{"formula": "Sr2NiCuSb2", "sg": "P-6m2", "case": "neutral Ni vacancy, 24-atom cell, from the pure elements", "xc": "HSE06", "remark": "doubtful: it includes the strain energy of another functional's geometry", "E_form [eV]": 0.2}
{"formula": "C5 Nb1 Si3 Ta1", "sg": "No. 156", "case": "neutral tantalum-on-niobium antisite (TaNb), 40-atom supercell, referenced to the pure elements", "xc": "PET-OMat-S (machine-learned potential)", "E_form [eV]": -0.2}
{"formula": "As2 Ga3 In1 N2", "sg": "No. 35", "case": "neutral gallium vacancy (VGa) (site 1 of 2), 32-atom supercell, referenced to the pure elements", "xc": "r2SCAN", "E_form [eV]": 1.6}
{"formula": "Al3 Ga4 Sb7", "sg": "No. 146", "case": "neutral copper interstitial defect (Cuᵢ), 28-atom supercell, referenced to the pure elements", "xc": "PET-MAD-S 1.6 (machine-learned potential)", "E_form [eV]": 1.3}
{"formula": "Ga1 N8 Sc1 Y6", "sg": "No. 10", "case": "neutral interstitial nitrogen (Nᵢ), 32-atom supercell, referenced to the pure elements", "xc": "r2SCAN", "E_form [eV]": 1.7}
{"formula": "Cu3 Ir4 O12", "sg": "No. 204", "case": "neutral interstitial iridium (Irᵢ), 38-atom supercell, referenced to the pure elements", "xc": "MS-PBEl", "remark": "doubtful: it includes the strain energy of another functional's geometry", "E_form [eV]": 4.1}
{"formula": "Ga6 In2 S1 Se7", "sg": "No. 156", "case": "neutral gallium-on-indium antisite (GaIn) (site 1 of 2), 48-atom supercell, referenced to the pure elements", "xc": "rVV10", "E_form [eV]": -0.3}
{"formula": "Al2 Ga1 In3 P6", "sg": "No. 8", "case": "neutral phosphorus vacancy (VP) (site 2 of 6), 36-atom supercell, referenced to the pure elements", "xc": "r²SCAN+rVV10", "E_form [eV]": 3.5}
{"formula": "Ag4 Al1 Zn2", "sg": "No. 65", "case": "neutral interstitial silver (Agᵢ), 28-atom supercell, referenced to the pure elements", "xc": "rMS-RPBEl", "remark": "doubtful: it includes the strain energy of another functional's geometry", "E_form [eV]": -0.4}
{"formula": "Al6 Pt1 Sr1", "sg": "No. 123", "case": "neutral strontium vacancy (VSr), 32-atom supercell, referenced to the pure elements", "xc": "r2SCAN", "remark": "doubtful", "E_form [eV]": 3.0}
{"formula": "Nb2 Sb1 Ti1", "sg": "No. 131", "case": "neutral antimony-on-titanium antisite (SbTi), 32-atom supercell, referenced to the pure elements", "xc": "PBEsol", "E_form [eV]": 0.9}
{"formula": "Ba1 Ca3 Pd1", "sg": "No. 107", "case": "neutral calcium vacancy (VCa) (5-fold site), 25-atom supercell, referenced to the pure elements", "xc": "optB86b-vdW", "remark": "doubtful: it includes the strain energy of another functional's geometry", "E_form [eV]": 1.0}
{"formula": "Ru1 Sn1 U1", "sg": "No. 157", "case": "neutral ruthenium vacancy (VRu) (next to 6 Sn and 3 U), 27-atom supercell, referenced to the pure elements", "xc": "PET-OMat-S (machine-learned potential)", "E_form [eV]": 0.9}
{"formula": "Mg5Ni3O8", "sg": "R-3m", "case": "neutral Mg vacancy (site 3 of 3), 32-atom cell, from the pure elements", "xc": "PBEsol", "remark": "doubtful: two programs disagree under PBEsol", "E_form [eV]": 4.2}
{"formula": "InGa3Al3N7", "sg": "R3m", "case": "neutral N vacancy (site 2 of 7), 42-atom cell, from the pure elements", "xc": "N12", "remark": "doubtful: it includes the strain energy of another functional's geometry", "E_form [eV]": 2.8}
{"formula": "Au1 Co4 Nb1", "sg": "No. 216", "case": "neutral niobium-on-gold antisite (NbAu), 24-atom supercell, referenced to the pure elements", "xc": "r2SCAN", "E_form [eV]": -0.6}
{"formula": "Cd4 Mn1 Se4 Te1", "sg": "No. 82", "case": "neutral tellurium-on-selenium antisite (TeSe), 30-atom supercell, referenced to the pure elements", "xc": "r2SCAN", "E_form [eV]": 0.5}
{"formula": "In2 P1 Sb1", "sg": "No. 164", "case": "neutral indium-on-phosphorus antisite (InP) (site 2 of 2), 36-atom supercell, referenced to the pure elements", "xc": "r2SCAN", "remark": "doubtful", "E_form [eV]": 0.7}
{"formula": "Ba2 Ga4 Ge3 Zn1", "sg": "No. 115", "case": "neutral barium vacancy (VBa), 30-atom supercell, referenced to the pure elements", "xc": "r2SCAN", "remark": "doubtful", "E_form [eV]": 3.1}
{"formula": "Mg2Pt9Ni", "sg": "P4/mmm", "case": "neutral Pt vacancy (site 4 of 4), 48-atom cell, from the pure elements", "xc": "MACE-MPA-0 (machine-learned potential)", "E_form [eV]": 1.5}
{"formula": "Au2 Mg1 Sc3", "sg": "No. 26", "case": "neutral gold vacancy (VAu) (next to 4 Mg and 5 Sc), 24-atom supercell, referenced to the pure elements", "xc": "PET-OMAD-S (machine-learned potential)", "E_form [eV]": 2.4}
{"formula": "Bi2 K1 Mg2 Rb1", "sg": "No. 99", "case": "neutral rubidium vacancy (VRb), 24-atom supercell, referenced to the pure elements", "xc": "PET-OMat-S (machine-learned potential)", "E_form [eV]": 1.3}
{"formula": "Cd8S5SeTe2", "sg": "Pmm2", "case": "neutral Cd vacancy (site 1 of 6), 32-atom cell, from the pure elements", "xc": "PBEsol", "remark": "doubtful", "E_form [eV]": 2.6}
{"formula": "Bi1 In1 Pt5", "sg": "No. 123", "case": "neutral indium vacancy (VIn), 28-atom supercell, referenced to the pure elements", "xc": "PET-MAD-S 1.6 (machine-learned potential)", "E_form [eV]": 2.7}